{"formula": "hexagonal Dy₅Si₃B", "sg": "No. 193", "xc": "r2SCAN", "imaginary part of the dielectric constant due to interband transitions at 0.5 eV": 39, "imaginary part of the dielectric constant due to interband transitions at 0.75 eV": 28, "imaginary part of the dielectric constant due to interband transitions at 1 eV": 25, "imaginary part of the dielectric constant due to interband transitions at 1.25 eV": 23, "imaginary part of the dielectric constant due to interband transitions at 1.5 eV": 18, "imaginary part of the dielectric constant due to interband transitions at 2 eV": 15}
{"formula": "orthorhombic IrMg₂BiO₈", "sg": "No. 65", "xc": "r2SCAN", "imaginary part of the dielectric constant due to interband transitions at 3 eV": 8.4, "imaginary part of the dielectric constant due to interband transitions at 5 eV": 3.0}